Simulation summary

* Pt2AgZn (space group Pmmm, no. 47), substitutional Mg on the Ag site (Mg(Ag)), biaxial ε∥ = +1% on (100) ≡ {100}_tet, doping level 1/8: DFT-r2SCAN density of states within about 0.4 eV of the Fermi level 0.315 states/eV per atom
* Cs2CuF6 (space group Fm-3m, no. 225), substitutional Rb on the Cs site (Rb(Cs)), 25% Rb-doped: PBE+U (remark: doubtful: the average over energy may be far from the value at the Fermi level itself, and can even change the other way) density of states within about 0.4 eV of the Fermi level 0.454 states/eV per atom, spin polarisation near the Fermi level 60.75 %
* TiSnPtSe6 (space group P3m1), As substituting for Se (site 1 of 6), 1 in 24: r²SCAN+rVV10 density of states within about 0.4 eV of the Fermi level 0.313 states/eV per atom
* Ge, neutral interstitial F atom (F(i)), calculated in a cell of 32 atoms: GFN1-xTB (tight binding) density of states within about 0.4 eV of the Fermi level 0.124 states/eV per atom
* TaMoS4 (space group C2/m): rev-vdW-DF2 density of states within about 0.4 eV of the Fermi level 0.496 states/eV per atom
* Ge3C (space group P-4m2, no. 115): DFT-PBE density of states within about 0.4 eV of the Fermi level 0.134 states/eV per atom
* corundum-type Ti2O3, neutral O vacancy (V(O)), calculated in a cell of 40 atoms: DFT-PBE density of states within about 0.4 eV of the Fermi level 0.536 states/eV per atom
* W2Si3C5 (space group P3m1), N substituting for C (site 5 of 5), 20% N: DFT-r2SCAN density of states within about 0.4 eV of the Fermi level 0.403 states/eV per atom
* CoTe2 (space group Pnnm, no. 58): RPBE density of states within about 0.4 eV of the Fermi level 0.745 states/eV per atom
* omega-Ti, substitutional Ta impurity (Ta(Ti)) (11-fold site), 1 of 36 replaced: rev-vdW-DF2 density of states within about 0.4 eV of the Fermi level 1.079 states/eV per atom
* Sr4Li4Al3Sn (space group P3m1, no. 156): LAK density of states within about 0.4 eV of the Fermi level 0.515 states/eV per atom
* AuAg (space group R-3m, no. 166): DFT-PBE density of states within about 0.4 eV of the Fermi level 0.283 states/eV per atom